Calculated properties

Formula, Case, Theory, Remark, Ground-state partial charge on Mg from Bader analysis [e], "Q_Bader of Mg (final state, incl. core-hole charge) [e]", Adsorbate's uptake of Bader electrons in response to core ionisation (overstates the charge transfer)
"bare Si(100), with buckled dimers (p(2×2))", "Mg atom (bonded to 4 C, and to 2 Si of the surface) of intact adsorbed MgCp2, coverage 0.85 per nm²", r2SCAN on r2SCAN+rVV10 geometries, "partly dissociated, with a bond stretched by over 18%", 1.59, 1.52, 0.77